DFT results

Cr2Rh6Ir (C2/m), 193Ir Mössbauer spectrum by r2SCAN meta-GGA → quadrupole splitting (Ir) -1.11 mm/s, field gradient Vzz (Ir) -7.20 ×10²¹ V/m², field gradient's asymmetry (Ir) 0.16